compound, case, theory, N–O distance (bond broken in the reaction) [Å], MBO(N–O) for the bond broken during the reaction, d(Cu–O) for the bond formed by the reaction [Å], bond order (Mayer) of the Cu–O bond formed on going from reactants to products
transition state of the gas-phase oxygen transfer Cu(hfac) + N2O → CuO(hfac) + N2, "triplet path, step 2 of 2; hfac: hexafluoroacetylacetonate", ωB97X-D3(BJ), 1.54, 0.74, 1.84, 0.85